Simulation summary

BH₂NO [P2₁2₁2₁] by r²SCAN -> shear modulus 82 GPa, Young's modulus 192 GPa
Li₂O₂Ti [R3m] by r²SCAN -> computed least direct gap 1.53 eV
sodium cuprate(III) [Cmcm], temperature: 300 by Boltzmann equation in PET-MAD, on a structure that the potential relaxed and DFT didn't -> mean lattice thermal conductivity at 300 K by the Boltzmann equation in a learned potential 8.94 W/(m K), lattice thermal conductivity in its best direction at 300 K by the Boltzmann equation in a learned potential 18.37 W/(m K), lattice thermal conductivity in its worst direction at 300 K by the Boltzmann equation in a learned potential 3.96 W/(m K), ratio of the best direction's lattice thermal conductivity to the worst's at 300 K by the Boltzmann equation in a learned potential 4.64, mean lattice thermal conductivity with one isotope of each element at 300 K by the Boltzmann equation in a learned potential 9.02 W/(m K), mean width of the phonons, as a share of their frequency, at 300 K by the Boltzmann equation in a learned potential 2.37 %
cubic germanium monotelluride, (1 0 0) slab by r²SCAN -> ionization energy 4.4 eV
Mn₃Sn [Cmcm] by r²SCAN (remark: the magnetic order is undecided) -> magnetic moment 0.0 μB per atom
Al₄B₂O₉ [Cmc2₁] by HSE06 -> magnetic moment 0.0 μB per atom
BBa₃N₃ [P2₁2₁2₁] by HSE06 -> computed band gap 1.8 eV
Cs₄Ni₃O₇ [C2/m] by r²SCAN+U (remark: the magnetic order is undecided) -> largest atomic moment 0.81 μB, magnetisation 0.07 T, lead of parallel spins over the best other order 0.0 meV per magnetic atom
BaCsSb [P6₃/mmc], temperature: 300 by r²SCAN -> lattice thermal conductivity in its best direction at 300 K by the Boltzmann equation in r2SCAN 0.75 W/(m K), mean lattice thermal conductivity with one isotope of each element at 300 K by the Boltzmann equation in r2SCAN 0.73 W/(m K), share of the heat-carrying phonons' scattering that is by four-phonon collisions at 300 K by the Boltzmann equation in r2SCAN 16.0 %, free path beyond which half of the heat is carried at 300 K by the Boltzmann equation in r2SCAN 7.7 nm, lattice thermal conductivity along a at 300 K by the Boltzmann equation in r2SCAN 0.73 W/(m K), lattice thermal conductivity along b at 300 K by the Boltzmann equation in r2SCAN 0.73 W/(m K)
Cd₂STe [I-42d] by r²SCAN -> volume 30 Å³ per atom
Ba₃LaLu₂O₉Sc [R3] by HSE06 -> computed least direct gap 4.62 eV
HfRuTeZr [P4/nmm] by r²SCAN -> volume 20 Å³ per atom
Cu₃Po₄Ta [P-43m], temperature: 900, carriers: electrons, doping: 19 by r²SCAN -> mobility of electrons at 900 K by AMSET along the second-best axis 15 cm²/(V s), share of polar phonons in the pure crystal's scattering of electrons at 900 K 82 %, rate at which polar phonons scatter electrons in the pure crystal at 900 K 55.7 per ps, mobility with 10¹⁹ electrons per cm³ at 900 K by AMSET 12 cm²/(V s), conductivity with 10¹⁹ electrons per cm³ at 900 K by AMSET 19 S/cm, peak power factor with electrons at 900 K by AMSET along the best axis 30.4 μW/(cm K²)
Mo₆N₁₂Zn₄Zr [P312] by r²SCANh -> volume 10 Å³ per atom
AlCdSbTe [Pmn2₁] by r²SCAN+rVV10 -> formation energy -0.4 eV per atom
BIr₂ [P6₃/mmc] by PBEsol -> volume 12 Å³ per atom